First-principles data

| Formula | Symmetry | Case | Functional | Remark | Result |
|---|---|---|---|---|---|
| orthorhombic MgLi2SiS4 | Aem2, No. 39 | - | PET-MAD-S 1.6 (machine-learned potential) | - | enthalpy of formation -1.21 eV atom⁻¹ |
| HfMn2Sb2 | I4/mmm | - | DFT-PBEsol | - | DOS near EF (about ±0.2 eV) 0.653 states/eV per atom; DOS spin polarization near EF -11.45 %; maximum local spin moment 2.870 μ_B |
| Bi2WO6 | C2/m | -3% biaxial strain in the (100) plane | DD-RSH-CAM | - | calculated electronic band gap 3.41 eV |
| RuCo2IrRh2Al6 | Fmm2 | - | DFT-r2SCAN | - | enthalpy of formation -0.89 eV atom⁻¹ |
| monoclinic Pb4S3Te | C2/m, No. 12 | - | DFT-PBEsol | doubtful | hole effective mass (harmonic mean over directions) 0.115 m_e |
| cubic MgCr5S8 | F-43m, No. 216 | - | HSEsol | - | total magnetic moment per atom 1.14 Bohr magnetons per atom |
| rhombohedral Al6GaP4As3 | R3m, No. 160 | ε_biax = +1.6% in the (0001) plane | WC | - | calculated electronic band gap 1.10 eV |
| C3H5NO2 | P-1 | - | DD-r2SCANH | - | calculated direct gap Eg,dir 9.642 eV |
| MoN | F-43m | - | DFT-HSE06 | - | DOS near EF (about ±0.2 eV) 0.793 states/eV per atom |
| NbCo3B2 | P6/mmm | - | DFT (LDA) | - | DOS near EF (about ±0.2 eV) 0.507 states/eV per atom |
| orthorhombic Co2PtCu4 | Imm2, No. 44 | - | EAM (force field) | - | Hill-averaged shear modulus GH 52.31 GPa; Young's modulus (Voigt–Reuss–Hill average) 139.8 GPa; νH 0.337; polycrystalline longitudinal sound velocity 4.320 km/s; isotropic aggregate VS 2.144 km/s; Debye characteristic temperature from elastic data 314.5 K |
| Hf5Se3S | Cm | - | DFT-PBEsol | - | enthalpy of formation -1.08 eV atom⁻¹ |